DFT results

MgHf7O6N6 [Pa-3, No. 205] by r²SCAN -> mean atomic volume 12.4 Å3/atom
ZnBeSiO4 [I-4, No. 82] by r²SCAN -> mean atomic volume 10.2 Å3/atom
BiCo3O6 [C2/m, No. 12], spin-unpolarized by r2SCAN+U -> theoretical density 7.05 g/cm^3
LiGdMg2Mo6O16 [P3m1, No. 156] by r2SCANh -> theoretical E_g (direct) 1.73 eV, theoretical density 5.83 g/cm^3, energy above the lowest-energy combination of other phases 4 meV atom⁻¹
Cu2Ga2W3MoO16 [Pc] by HSE -> mean atomic volume 10.9 Å3/atom
MnCoSi4 [P4/mmm] by r²SCAN -> maximum local moment m_max 0.45 Bohr magnetons, net magnetization 0.00 T, abs(P(E_F)) 0.00 %, min(E_non-FM) − E_FM -5 meV per magnetic atom
HoNi4In [P63mc], (10-10) surface by r²SCAN (remark: on (10−10), N next to Ho, H to Ho and Ni) -> r2SCAN NH3* dissociation barrier 0.74 eV, NH3 dissociation TS energy (r2SCAN) -0.4 eV
Ag2TeO3 [P21/c], (100) surface by r²SCAN -> IP 5.15 eV
CaNi5Pt42 [P-3m1, No. 164], (0001) face by RPBE -> DFT-RPBE adsorption energy E_ads of H -0.47 eV, RPBE E_ad(OH) 0.15 eV, ΔE(*H) − ΔE(*OH) (GGA-RPBE) -0.63 eV
La2GdHfO5N [Cmc21, No. 36], (221) face by r²SCAN -> surface energy 1.12 J/m2
CuMg2ScTe4 [I-4, No. 82], (101) face by r2SCAN+rVV10 (remark: may be polar) -> surface energy 0.58 J/m2
Pb26HgS27 [Fm-3m, No. 225] by r2SCAN+rVV10 -> theoretical density 7.61 g/cm^3, energy above the lowest-energy combination of other phases 11 meV atom⁻¹, E_coh 3.67 eV per atom
TaMoB2 [P21/m, No. 11], (210) face by r²SCAN (remark: on (210), next to B, Mo and Ta) -> r2SCAN N2* dissociation barrier 0.58 eV, dissociative chemisorption energy of N2 with fragments on neighbouring sites at the r²SCAN level -2.18 eV
Pd2Cu [P-3m1, No. 164] by revTPSS -> net magnetization 0.00 Bohr magnetons per atom
Hf2Sn [I4/mmm, No. 139] by r²SCAN -> theoretical density 12.15 g/cm^3, E_coh 5.66 eV per atom, total DOS at the Fermi energy 0.372 per eV per atom
CsAsS6 [Pmn21, No. 31], face: (1 1 3) by r2SCAN+rVV10 -> degree of flatness of the equilibrium particle shape 1.01, {113} Wulff area fraction 0.0 %
Mg3Zr4N7 [C2/m, No. 12], (010) face by r²SCAN -> work function Φ 2.37 eV
NaThMg2P2N [P4/nmm, No. 129] by r2SCAN+rVV10 -> theoretical density 4.56 g/cm^3, energy above the lowest-energy combination of other phases -10 meV atom⁻¹, E_coh 4.47 eV per atom
LiCuZnAl2S5 [C2221, No. 20], P_S by the study of a defect (r2SCAN, against HSE06's band edges, with one trapped carrier's self-interaction removed) -> formation energy of the defect with the Fermi level at mid-gap, under growth conditions that favour it 0.12 eV
Pt12Ge5 [I4/m, No. 87], (112) face by r²SCAN -> surface energy 1.26 J/m2
LaCeN2 [R-3m] by r²SCAN -> formation enthalpy -1.62 eV per atom
BaY4Ga5 [Pmma, No. 51] by r2SCAN+rVV10 (remark: the magnetic order is undecided) -> net magnetization 0.06 Bohr magnetons per atom
Fe2Cr4O15 [C2, No. 5] by r2SCAN+U+rVV10 -> formation enthalpy -1.53 eV per atom
Fe8VO3(PO4)(P2O7)3 [P1, No. 1] by r2SCAN+U -> net magnetization 0.00 Bohr magnetons per atom